DFT results

formula  space group  functional  remark  result  experiment
Sc3Ru2Ir  No. 123  r2SCAN meta-GGA  -  phonon-limited resistivity at 300 K 5.1 μΩ cm  -
MnRhPtSn  No. 216  PBEsol+DMFT  -  largest lasting moment of a d shell in the paramagnet 3.921 μB; largest instantaneous moment of a d shell 4.016 μB  -
CaMgSe2  No. 123  DFT (PBEsol)  -  formation energy -1.60 eV per atom  -
ordered In0.5Ga0.5As  No. 156  r2SCAN meta-GGA  doubtful  lattice thermal conductivity along the c axis at 300 K 10.73 W/(m K)  In0.5Ga0.5As (alloy, F-43m): thermal conductivity = 0.05 W/(cm K) (polycrystal, lattice part, minimum of the alloy series)